The reaction O-H* + HfCp(NMe2)3 → O-Hf(NMe2)3* + CpH (HfCp(NMe2)3 = (cyclopentadienyl)tris(dimethylamido)hafnium) on hydroxylated m-HfO2(-111) (2.3 terminal OH/nm², 2.3 bridging OH/nm²) (1.31 nm² surface unit cell) was studied in r2SCAN+rVV10 (remark: not checked against measurements), where its reaction energy between isolated reactants and isolated products equals -1.71 eV.
Within transition-state theory on optB88-vdW//r2SCAN+rVV10, the reaction [C5H8N]* + Hf(NMe2)4 → NMe2* + [C5H8N]Hf(NMe2)3* (Hf(NMe2)4 = tetrakis(dimethylamido)hafnium) at a full inhibitor layer of pentanenitrile (bound by BuCN → C5H8N* + ½ H2; 2.7 per nm²) on bare W(110) slab (1.48 nm² slab cell, gas phase at 10 Pa) (remark: not checked against measurements; the product can fall back, so it assumes a further step that takes 1 s; the top may be a constrained point on the way into the layer; with estimated vibrations) is found to have a log10 of the net turnover frequency in s⁻¹ at 150 °C, neglecting competing reactions of -22.0, a log10 of the net turnover frequency in s⁻¹ at 250 °C, neglecting competing reactions of -21.6 and a log10 of the net turnover frequency in s⁻¹ at 350 °C, neglecting competing reactions of -21.3.